First-principles data

When tin-doped cubic BN (space group F-43m), 6.25% B-site substitution, 5.3×10²¹ cm⁻³ (periodic neutral impurities, r2SCAN lattice of the undoped host, spin-orbit coupling neglected) is calculated with LAK on r²SCAN geometries (remark: not checked against measurements), the calculated band gap of the undoped host is 5.528 eV.
When molybdenum-doped cubic SrTiO3 (space group Pm-3m), 6.25% Ti-site substitution, 1.0×10²¹ cm⁻³ (periodic array of neutral dopants, at the undoped r2SCAN lattice, site symmetry m-3m, no spin-orbit coupling) is calculated with DFT (r2SCAN) (remark: not checked against measurements), the calculated band gap of the undoped host is 2.279 eV.
We ran DFT (r2SCAN) on In-site-doped InSb (F-43m) with 4.5×10²⁰ Cd atoms per cm³ (3.12% of that sublattice) (periodic doping, neutral charge state, lattice vectors held at pristine r2SCAN+rVV10 values, SOC off) (remark: not checked against measurements) and found that its calculated band gap of the undoped host is 0.106 eV.
We ran r²SCAN on r²SCAN+rVV10 geometries on Sn-doped γ-InSe (space group R3m), 3.12% Sn on the In sublattice, 5.3×10²⁰ cm⁻³ (bulk layered crystal, periodic array of neutral dopants, site beside 3 Se and 1 In (in its layer's upper half, along z), at the undoped r2SCAN+rVV10 lattice, site symmetry m, no spin-orbit coupling) (remark: not checked against measurements) and found that its calculated band gap of the undoped host is 0.809 eV.